We ran r2SCAN+rVV10 on P6/mmm ZrB2(10-11) on Im-3 CoSb3(110) (remark: this method failed a lab check: work of separation) and found that its work of separation is 1.98 J m⁻².